H₃O⁺-assisted cleavage of the Si–N bond of Si(NHSiH₃)₂(NH₂)-NH₂ (a Si3N4 model cluster) by HF in water, explicit solvation by 3 extra waters, 1 molar etchant in preassociated form, associative channel
functional: ωB97M-V/SMD//B3LYP-D4
remark: this method missed its lab check; no saddle was found, so a constrained structure stands in for it
relative electronic energy of TS3 (Si-N scission, separated reactants set to zero): -128.9 kJ/mol

Ga–As oxidation by Br₂(aq) in GaAs modeled as the GaCl₂(H₂O)-AsH₂ cluster, explicit solvation by 3 extra waters, 1 molar etchant, oxidation in more than one elementary step
functional: ωB97M-V/SMD//B3LYP-D4
remark: this method missed its lab check; no saddle was found, so a constrained structure stands in for it; includes the metal's uptake of water; the metal may hold too few waters
electronic energy of the third transition state relative to the separated reactants (As-Br forms and H transfer): -157.9 kJ/mol